YAl2Si2 (P-3m1) / DFT (r2SCAN) / ρ_calc: 3.31 g/cm³ / energy relative to the most stable decomposition products: -13 meV per atom / E_coh: 4.55 eV per atom / Fermi-level density of states: 0.31 per eV per atom